First-principles data

Within r2SCAN meta-GGA, monoclinic MgLi4Ge2Se7 (Cc) is found to have a magnetic moment of 0.00 Bohr magnetons per atom.